[GGA-PBEsol] InGa2As3 [C2221], (110)-oriented surface, 16.5 Å thick film: surface energy = 0.82 J/m²